[RPBE] N (interstitial) at a grain boundary in RuAl (CsCl prototype, symmetric tilt, Σ5 (310)[001]), 1.18 solutes per nm² of boundary (remark: not checked against measurements): minimum E_seg with respect to an equivalent bulk RuAl site (negative if bound) = -0.72 eV